Calculated properties

compound & space group & functional & resistivity–mean free path product along the worst axis [×10⁻¹⁶ Ω m²] \\
\hline
BiPtTe & P3m1 & r²SCAN+rVV10 & 20.2 \\